| formula | symmetry | functional | (ρλ)_max (worst transport axis) [×10⁻¹⁶ Ω m²] | transport spin polarization [%] |
|---|---|---|---|---|
| NiRh2Pt9 | P4/mmm | r2SCAN | 7.21 | -8 |